Simulation summary

formula  symmetry  method  incompressibility [GPa]
Ta2AlW6Ti3  Imm2  MACE-MPA-0 (machine-learned potential)  208
FeIrSi2  P4/mmm  HSE06 hybrid DFT  270
ZrTiO2  P321  DFT (PBEsol)  223
ScSbS2F2  Pmn21  rVV10  28
MgYSn2  P4/mmm  HSE06 hybrid DFT  60
Mg6Rh2Pd  P-3m1  DFT (PBEsol)  82
CdHg3Se2Te2  Cmm2  DFT (PBEsol)  46
Ca4N2ClI  P-6m2  MACE-MPA-0+D3(BJ) (machine-learned potential)  57
Cu2ZnSiSTe3  Cm  DFT (PBEsol)  65
ZnRh2NiC  P4/mmm  HSE06 hybrid DFT  235
BaCdCu2Zn  I-4m2  HSE06 hybrid DFT  43
Ni8Ga  I4/mmm  DFT (PBEsol)  221
K3Lu3Se2S4  C2/m  PET-MAD-S 1.6 (machine-learned potential)  44
AgCuIn2Se4  I-42m  DFT (PBEsol)  59
Al2CS  P-4m2  PET-OMAD-S (machine-learned potential)  113
Pd3PtSi8  Pm-3m  SevenNet-0 (machine-learned potential)  121